{"formula": "Sc₃BiO₆", "sg": "R3, no. 146", "case": "uniaxial strain ∥ [0001]: +0.5%", "xc": "GGA-PBEsol", "lattice constant a [Å]": 5.492, "lattice constant c [Å]": 14.43, "density [g/cm³]": 5.815, "mean distance to the nearest neighbour [Å]": 2.092, "shortest distance from Sc to its first shell of neighbours [Å]": 2.038, "longest distance from Sc to its first shell of neighbours [Å]": 2.201}